Computed values

Within r2SCAN+SOC, a neutral native N interstitial (Nᵢ) in Hf₂AlN MAX phase (32-atom cell, from the pure elements) (remark: doubtful: it includes the strain energy of another functional's geometry) is found to have a defect formation enthalpy ΔH_f of -0.66 eV.
A neutral In-on-Pt antisite (site 5 of 5) in FePt12In3 (P4/mmm) (32-atom cell, from the pure elements) was studied in N12 (remark: doubtful: it includes the strain energy of another functional's geometry), where its defect formation enthalpy ΔH_f equals -0.65 eV.